Calculated properties

Hf7ZrO16 in P-1, at 600 K by r²SCAN -> median free path (heat carriers) 23 nm, median speed (heat carriers) 3.1 km/s, median lifetime (heat carriers) 6.4 ps
orthorhombic ReP3 in Pnma, free holes by HSE06 + spin-orbit coupling -> Seebeck coefficient at 600 K (doping 1e+18 per cm³) 194 μV/K, Seebeck coefficient at 600 K (doping 1e+19 per cm³) 311 μV/K, Seebeck coefficient at 600 K (doping 1e+20 per cm³) 167 μV/K, Seebeck coefficient at 600 K (doping 1e+21 per cm³) 73 μV/K
monoclinic ZrTeO5 in C2/c by r²SCAN -> mean longitudinal polar phonon 76 meV
hexagonal ordered W0.75Mo0.25Te0.5Se1.5 in P-6m2, free holes by HSE06 + spin-orbit coupling -> Seebeck coefficient at 300 K (doping 1e+18 per cm³) 562 μV/K, Seebeck coefficient at 300 K (doping 1e+19 per cm³) 364 μV/K, Seebeck coefficient at 300 K (doping 1e+20 per cm³) 168 μV/K, Seebeck coefficient at 300 K (doping 1e+21 per cm³) 26 μV/K
monoclinic ZrO2 in P21/c, at 600 kelvin by r²SCAN -> lattice thermal conductivity within one 100 nm grain (a) 4.2 W/(m K), lattice thermal conductivity within one 100 nm grain (b) 5.1 W/(m K), lattice thermal conductivity within one 100 nm grain (c) 4.0 W/(m K)
orthorhombic TaTe3 in Cmcm by PBEsol + spin-orbit coupling -> resistivity rise at 300 K 0.35 % per K, resistivity at 77 K 10 μΩ cm, resistivity of 8nm wire along best of three axes at 300 K 34 μΩ cm, current weighted mean free path at 300 K 5.7 nm, Drude lifetime at 300 K 11 fs, electronic thermal conductivity by Wiedemann Franz at 300 K 14 W/(m K)
monoclinic MnF3 in C2/c, at 300 kelvin by r²SCAN+U -> cubic forces at classical thermal displacements percent of harmonic 20, four phonon percent of heat carrying phonons scattering 11, tunnelling percent of conductivity 9
YCrO4 in I4122 by r²SCAN+U and HSE06 -> elastic constant (C11) 229 GPa, elastic constant (C12) 63.4 GPa, elastic constant (C13) 90.7 GPa, elastic constant (C33) 320 GPa, elastic constant (C44) 50.9 GPa, elastic constant (C66) 16.5 GPa
MnZr4(PO4)6 in R-3 by r²SCAN+U and HSE06 -> highest polar longitudinal frequency 1276 cm-1
CaV2O6 in C2/m, electrons by HSE06 + spin-orbit coupling (remark: The electrons are so heavy that they may hop rather than move in bands, which the calculation assumes) -> Seebeck coefficient at 300 K (doping 1e+18 per cm³) -817 μV/K, Seebeck coefficient at 300 K (doping 1e+19 per cm³) -619 μV/K, Seebeck coefficient at 300 K (doping 1e+20 per cm³) -422 μV/K, Seebeck coefficient at 300 K (doping 1e+21 per cm³) -231 μV/K
GaWMoO6 in Pc by r²SCAN+U and HSE06 -> strongest infrared line 379 cm-1, strongest infrared line's intensity 1533 km/mol, total infrared intensity 12180 km/mol, highest polar longitudinal frequency 821 cm-1
orthorhombic AgRhGeS4 in Imma, conduction electrons by HSE06 + spin-orbit coupling -> highest power factor over relaxation time (with a coefficient of at least 100 microvolt per K, 300 K) 3.3 ×10¹⁰ W/(m K² s), highest power factor over relaxation time (with a coefficient of at least 100 microvolt per K, 600 K) 37 ×10¹⁰ W/(m K² s)